Task: estimate the DFT-LDA result for a thin (0001)-oriented layer of Sn₃Ba (about 8 Å thick, with Pb for the outermost Sn) (remark: doubtful).
Answer: density of states within about 0.2 eV of the Fermi energy 0.717 states/eV per atom

Task: estimate the r2SCAN+rVV10 result for the (110) surface of V2MoCr [Fm-3m] (12.6 Å film).
Answer: density of states within about 0.2 eV of the Fermi energy 0.979 states/eV per atom

Task: estimate the r2SCAN meta-GGA result for the (110) surface of RuIrCu [P4/nmm] (7.6 Å film).
Answer: density of states within about 0.2 eV of the Fermi energy 0.914 states/eV per atom

Task: estimate the BEEF-vdW result for Rh₆Mg₅Te [Cmmm].
Answer: density of states within about 0.4 eV of the Fermi energy 0.297 states/eV per atom

Q: What does DFT (PBEsol) give for iridium at the arsenic position (Ir_As) in In₂CaAs₂O₇ [R32] (1 in 6) (remark: doubtful)?
A: The ΔE_sub is 4.28 eV.

Task: estimate the SevenNet-l3i5 (machine-learned potential) result for a neutral Sb-on-Sr antisite in SrSb2Se4 [Fdd2] (28-atom cell, from the pure elements) (remark: doubtful).
Answer: ΔE_f 3.95 eV

Q: What does r2SCAN meta-GGA give for Ga₂Pd₅Mg [Fmmm]?
A: The atomic volume is 14.9 Å³/atom.

Q: What does PET-MAD-S 1.6 (machine-learned potential) give for Cu8LiZn5 [C2/m]?
A: The Voigt–Reuss–Hill shear modulus is 52.10 GPa, the Hill-averaged Young's modulus is 135.2 GPa, the highest Γ-point phonon frequency of the simulation cell is 451.7 cm⁻¹, the excess enthalpy over a mechanical mixture of Immm Cu₄Zn₃ and Immm Cu₄Li₃ is -25.73 meV atom⁻¹, the ν_VRH is 0.297 and the speed of sound (longitudinal, polycrystalline) is 4.702 km/s.

Q: What does HSE06 hybrid DFT give for the (10-10) surface of BaIrO3 [P63mc] (19.8 Å film) (remark: doubtful: it includes the strain energy of another functional's geometry)?
A: The surface energy γ is 0.42 J m-2.

Task: estimate the r2SCAN meta-GGA result for AlInSe₂ [Pmn2₁].
Answer: harmonic average of the effective mass of holes over crystal directions 0.348 m₀

Task: estimate the DFT (PBEsol) result for a neutral vacant strontium site (Va_Sr) in NiSrGe₂ [R3̄m] (32-atom cell, from the pure elements).
Answer: ΔE_f 2.97 eV

Task: estimate the HSE06 hybrid DFT result for rhenium at the zirconium position (Re_Zr) (4-fold site) in Zr₃GeO₈ [I4̄2m] (16.7% Re).
Answer: computed largest gap near E_F 2.682 eV, computed energy separation between the highest filled and lowest empty states 2.682 eV and total spin moment per cell 3 Bohr magnetons

Q: What does r2SCAN+SOC give for a neutral vacant indium site (Va_In) in In₃Sc₁₀Sb₃ [P6̄2m] (32-atom cell)?
A: The density of states within about 0.4 eV of the Fermi energy is 0.821 states/eV per atom.

Task: estimate the DFT (PBEsol) result for melilite-type CuSr₂Si₂O₇.
Answer: maximum site-projected spin moment 0.622 Bohr magnetons

Q: What does TM give for a (0 1 0) slab of Ga₂CoMg [P2₁/c] (3.6 Å film) (remark: doubtful: it includes the strain energy of another functional's geometry)?
A: The surface energy γ is 1.59 J m-2.

Task: estimate the DFT (PBEsol) result for a (1 0 1) slab of Mn₂WTa₃ [P4/mmm] (11.7 Å film).
Answer: density of states within about 0.2 eV of the Fermi energy 0.807 states/eV per atom, spin polarization ratio near the Fermi energy -0.92 % and maximum site-projected spin moment 3.139 Bohr magnetons

Task: estimate the r2SCAN+D3(BJ)-ATM result for a two-dimensional (2D) nanosheet of Sn₃ZrSe₈ [P2/m] (1 layer).
Answer: cleavage energy 0.24 J m-2

Q: What does r2SCAN meta-GGA give for Ni₅Rh₂Ir [I4/mmm]?
A: The density of states within about 0.4 eV of the Fermi energy is 1.177 states/eV per atom, the spin polarization ratio near the Fermi energy is -43.37 % and the maximum site-projected spin moment is 0.993 Bohr magnetons.

Task: estimate the N12-SX result for CaBaB₄F₁₆ [C2/m].
Answer: CBM effective mass 1.17 m₀

Task: estimate the HSE06 hybrid DFT result for a neutral vacant chlorine site (Va_Cl) in PtCs₂Cl₂Br₂ [Pmm2] (28-atom cell).
Answer: computed largest gap near E_F 2.195 eV, computed energy separation between the highest filled and lowest empty states 2.195 eV, total spin moment per cell 1 Bohr magnetons and maximum site-projected spin moment 0.552 Bohr magnetons

Q: What does DFT (PBEsol) give for Ru3Ga [P63/mmc]?
A: The formation enthalpy is 0.07 eV atom⁻¹.

Q: What does DFT (PBEsol) give for a neutral sulfur interstitial (Sᵢ) in Zn₄Cd₃S₇ [Cm] (28-atom cell, from the pure elements)?
A: The ΔE_f is 1.54 eV.

Task: estimate the r2SCAN meta-GGA result for Sc3Pd4Ag [R-3m].
Answer: lattice parameter a 4.616 Å and unit-cell parameter c 22.42 Å

Q: What does vdW-DF-cx give for a neutral vacant selenium site (Va_Se) (site 1 of 2) in FeCu₂SiSe₄ [Fmm2] (32-atom cell, from the pure elements) (remark: doubtful: it includes the strain energy of another functional's geometry)?
A: The ΔE_f is 1.58 eV.